Formula, Symmetry, Functional, Remark, ω_max(Γ) [cm-1], lab value
SbI₃, C2/m, r²SCAN, without LO-TO splitting, 186, "SbI3 (R-3): highest zone-centre phonon 177 cm⁻¹ (powder, Au mode, dispersed in Nujol, infrared absorption)"